cubic perovskite SnBaO3; an optimally tuned hybrid with spin-orbit coupling; calculated band gap 3.23 eV; vs expt.: band gap 3.1 eV (perovskite)